First-principles data

At the HSE06 level, AuLi4 (I4/mmm) shows a computed band gap of 0.00 eV.

At the PBEsol level, Sn₂Sb₃As₃ (Fmm2) shows a volume of 25.5 Å³/atom.

At the rigid-ion Morse (force field) level, SnSi₃O₈ (Pmmm) shows a shear modulus (Hill average) of 128.5 GPa, a Young's modulus (Hill average) of 335.1 GPa, a Poisson's ratio (Hill average) of 0.304, a longitudinal speed of sound in a polycrystal of 9.579 km/s, a transverse speed of sound in a polycrystal of 5.086 km/s and an elastic Debye temperature of 807.0 K.

At the optB88-vdW level, CuGeBi (F-43m) (remark: without LO-TO splitting) shows a top optical phonon of 118 cm-1.

According to MVS, BaSeI (Immm) (remark: doubtful) has a hole mass (harmonic mean over directions) of 2.645 m_e.

At the r2SCAN level, wolframite indium tantalate (P2/c) (under biaxial strain of +1% in the (001) plane, other dimensions fixed) shows an energy relative to the unstrained cell of 3.146 meV/atom and a mean in-plane stress, positive in tension of 4.069 GPa.

According to r2SCAN, MgGaAlSeS₂Te (P1) ((001) biaxial strain, ε = +1.6%) has a lattice constant a of 5.765 Å, a lattice constant b of 6.025 Å, a lattice constant c of 6.529 Å, a density of 3.594 g/cm³, a mean distance to the nearest neighbour of 2.372 Å and a shortest distance from S to its first shell of neighbours of 2.267 Å.

According to LDA, titanium arsenide (P6₃/mmc) (under 2.5 GPa) has a density of states within about 0.2 eV of the Fermi level of 0.397 states/eV per atom.

According to AM05, Na3Ba2CaP2Sb (Amm2) (remark: doubtful: it includes the strain energy of another functional's geometry) has an energy of formation of -0.75 eV/atom.

At the HISS+SOC level, InAlP₂ (I4̄2d) ((001) biaxial strain, ε = +1.5%) (remark: without LO-TO splitting) shows a top optical phonon of 443 cm-1.

According to r2SCAN, 3R-cuprous aluminate ((101̄0) biaxial strain, ε = +1%) has a lattice constant a of 2.841 Å, a lattice constant c of 17.11 Å, a density of 5.065 g/cm³, a mean distance to the nearest neighbour of 1.885 Å, a shortest distance from O to its first shell of neighbours of 1.880 Å and a longest distance from O to its first shell of neighbours of 1.918 Å. Experiment gives unstrained CuAlO2 (delafossite, R-3m) a = 2.858, c = 16.958 Å. Experiment gives unstrained CuAlO2 (rhombohedral, R-3m) a density of 5.104 g/cm³ (X-ray).

According to r2SCAN, BaSr3O4 (Pm-3m) (+1% biaxial strain in the (001) plane) has a volume of 18.6 Å³/atom.

At the r2SCAN+D3(BJ) level, As2OSeS (P1) (-2.4% biaxial strain in the (010) plane) shows a volume of 20.7 Å³/atom.

At the PBEsol level, AgInSnTe₃Se (P1) shows an energy of formation of -0.21 eV/atom.

According to HSE06, BaAg₂HfS₄ (I222) has a computed band gap of 1.72 eV.

According to PET-OMat-S (machine-learned potential), Ca6NiPd2In3 (Cmmm) (remark: doubtful: it relaxed to a cell whose proportions differ from the given one's by over 8%) has a volume of 25.0 Å³/atom.